DFT results

[r²SCAN+U] rhombohedral KZn2UCl8 (R-3): formation energy = -1.78 eV/atom
[HSE06] tetragonal K2CaNpF8 (I-4m2): computed band gap = 4.13 eV
[r²SCAN+rVV10] Pt2GeBi3 (Pm): interband ε2 (3 eV) = 17, interband ε2 (5 eV) = 7.2
[r2SCAN] monoclinic Y2CuZn2 (C2/m): bulk modulus = 72 GPa
[r2SCAN] orthorhombic Ca3Pd2Au9 (Immm): reflectance (450 nm) = 51 %, reflectance (550 nm) = 50 %, reflectance (633 nm) = 51 %, reflectance (650 nm) = 52 %
[r²SCAN+rVV10] triclinic C16H17IN2O3 (P-1): mean Bader basin volume (C) = 9.3 Å³, mean Bader basin volume (H) = 6.0 Å³, mean Bader basin volume (O) = 17.6 Å³, mean Bader basin volume (N) = 13.5 Å³, mean Bader basin volume (I) = 46.8 Å³
[r²SCAN+rVV10] trigonal zinc pertechnetate (ZnTc2O8) (P-3m1): mean electron effective mass = 4.70 m_e
[r2SCAN] hexagonal GdCuPb (P63mc): states at the Fermi level = 0.11 per eV per atom
[r2SCAN] RbV4S8 (C2/m): formation energy = -1.18 eV/atom
[r2SCAN] trigonal Rb2GdYO4 (P-3m1): hole mass (in the ab plane) = 2.8 m_e
[r2SCAN] monoclinic Mn2Al9 (P21/c): states at the Fermi level per eV per atom of its element (Mn 3d) = 1.04, states at the Fermi level per eV per atom of its element (Al 3p) = 0.22
[r2SCAN] tetragonal Sr2Pd4CuAs3 (P-4m2): formation energy = -0.76 eV/atom
[r²SCAN+rVV10 shifted to the HSE06 gap] cubic Cs2CaGeBr6 (Fm-3m): onset of direct absorption at 10 per μm = 4.30 eV, direct absorption at 589 nm = 0.00 per μm, efficiency of an ideal solar cell 0.5 μm thick by direct absorption = 0.0 %
[r2SCAN] orthorhombic SrCaZnSi3 (Fmmm): interband ε2 (3 eV) = 16, interband ε2 (5 eV) = 8.0
[r2SCAN] cubic La4MnGa12 (Im-3m): volume = 21.0 Å³/atom
[r2SCAN] rhombohedral Rb2Sc(IO3)6 (R-3): states at the Fermi level = 0.35 per eV per atom
[HSE06] rhombohedral cobalt fluoride hydroxide (Co(OH)F) (R3m): computed least direct gap = 4.68 eV
[r2SCAN] Sr2Zn3In4Ga (P-4m2): resistivity times mean free path along worst axis = 27.0 ×10⁻¹⁶ Ω m²
[r2SCAN] orthorhombic PdPtCuAl (Pmmm): states at the Fermi level = 0.16 per eV per atom
[r²SCAN shifted to the HSE06 gap] tetragonal Gd10S19 (P42/n): computed onset above band gap = 0.94 eV, onset of direct absorption at 10 per μm = 2.40 eV, direct absorption at 589 nm = 0.36 per μm, efficiency of an ideal solar cell 0.5 μm thick by direct absorption = 11.0 %
[r²SCAN+rVV10] tetragonal CsNaMg2Bi2 (P4mm): nearest neighbours (Mg–Bi) = 2.93 Å, nearest neighbours (Na–Mg) = 3.44 Å, nearest neighbours (Cs–Bi) = 3.85 Å
[r²SCAN+rVV10 shifted to the HSE06 gap] monoclinic Cs2LuP2S7 (C2): onset of direct absorption at 1 per μm = 3.60 eV, computed onset above band gap = 0.27 eV, onset of direct absorption at 10 per μm = 4.51 eV, direct absorption at 589 nm = 0.00 per μm, efficiency of an ideal solar cell 0.5 μm thick by direct absorption = 1.1 %
[r²SCAN+rVV10] N2TeSe2 (C2/m): formation energy = 0.01 eV/atom
[r²SCAN+U] Sr2MnO3Cl (P4/nmm): net magnetic moment = 0.57 μB/atom